| compound | symmetry | functional | atomic volume [Å³/atom] |
|---|---|---|---|
| BaAlSi | #194 | r²SCAN | 27.8 |
| YNi3Ge2 | #191 | r²SCAN | 14.7 |
| BiTe3 | #166 | optB86b-vdW | 34.0 |
| TlBiF6 | #148 | r²SCAN+rVV10 | 15.7 |